Compound	Symmetry	Case	Theory	Remark	Isotropic ⁹¹Zr hyperfine coupling a [MHz]
ZrSiO4	I41/amd	F on O's site next to a vacancy of O, charge 0, spin 1/2, about Cs symmetry, nucleus: Zr with 7 O at 2.10 to 2.29 Å, 3.01 Å from the atom with the most spin	r2SCAN on HSE06 geometries	hardly checked against measurements for such a metal; this charge is never the stable one; much of the isotropic part may be the PAW potential's error; the isotropic part is numerically unsure by about 3 MHz; the orbital term is left out, and may be large; the isotropic part lacks core polarization; in a test radical the isotropic part was over 25% off the all-electron value	-13.9
ordered Hf<sub>0.5</sub>Zr<sub>0.5</sub>O<sub>2</sub>	#7	Cr<sub>Hf</sub> center, polar orthorhombic phase, Hf and Zr in alternate (001) planes, charge -2, spin 2, about C1 symmetry, nucleus: Zr with 7 O at 2.05 to 2.24 Å, 3.39 Å from the atom with the most spin	r2SCAN on HSE06 geometries	hardly checked against measurements for such a metal; the isotropic part is numerically unsure by about 3 MHz; the isotropic part lacks core polarization; in a test radical the isotropic part was over 25% off the all-electron value	-0.57
monoclinic ZrO2	P21/c	N on O's site next to Nb on Zr's site, charge +1, spin 1/2, on the O site with 3 Zr at a mean 2.09 Å, about C1 symmetry, nucleus: Zr with 6 O at 2.03 to 2.27 Å and 1 N at 2.25 Å, 2.25 Å from the atom with the most spin	r2SCAN on HSE06 geometries	hardly checked against measurements for such a metal; this charge is never the stable one; the isotropic part is numerically unsure by about 3 MHz; the isotropic part lacks core polarization; in a test radical the isotropic part was over 25% off the all-electron value	9.18
HfO<sub>2</sub>	#29	Sc<sub>Hf</sub>–Zr<sub>Hf</sub> complex, charge 0, spin 1/2, about C1 symmetry, nucleus: Zr with 7 O at 2.02 to 2.29 Å, part of the defect, 3.73 Å from the atom with the most spin	HSE06	the isotropic part is numerically unsure by about 3 MHz; the electron may be partly the host's own; the isotropic part lacks core polarization	0.69
wurtzite AlN	P63mc	Zr on Al's site next to Zr on Al's site, charge +1, spin 1/2, about Cs symmetry, nucleus: Zr with 4 N at 2.04 to 2.09 Å, part of the defect and with the most spin, mean of 2 alike	r2SCAN on HSE06 geometries	hardly checked against measurements for such a metal; much of the isotropic part may be the PAW potential's error; the isotropic part is numerically unsure by about 3 MHz; the orbital term is left out, and may be large; the isotropic part lacks core polarization; in a test radical the isotropic part was over 25% off the all-electron value	-29.8